crystal	method	remark	Pd–V pair migration energy along [1-10] (Au sites) [eV]	Pd–V pair migration energy along [11-4] (Au sites) [eV]
diffusion of Pd along the Σ9 (221)[1-10] symmetric tilt grain boundary of fcc Au	r2SCAN	this method missed its lab check	0.72	0.72